Q: What does a mean-field microkinetic model on rev-vdW-DF2 (worse than guessing on published processes) give for Ir-on-Ir(111) thermal ALD (pulse order: Ir(Me-amd)(CO)2, O2, NH3) (doses: 10 Pa for 2 s then 100 Pa for 10 s then 100 Pa for 10 s, with 5 s purges, Me-amd: N,N'-dimethylacetamidinate) (remark: this model missed its lab check; the model has no sink for the precursor's carbon, so any that stays limits growth; by-products leave only because the model's crowding weakens their binding; self-limited growth)?
A: The net Ir growth per cycle (300 °C) is 23 atoms/nm².